Calculated properties

* tetragonal LaNi2Ge2 (space group I4/mmm), no spin: r²SCAN calculated density 7.69 g/cm³, atomisation energy per atom 4.90 eV atom⁻¹, D(EF) 0.80 per eV per atom